{"formula": "InGaZnO₄ in the amorphous state", "case": "Ga atom (bonded to 4 O at 1.82 to 1.86 Å), defect-free, melt-quenched sample 3", "xc": "HSE06 on r2SCAN geometries", "remark": "such values missed their lab check; a learned potential made the glass; the sign means little, as η is near 1", "⁷¹Ga quadrupole coupling constant (C_Q) [MHz]": -14.5}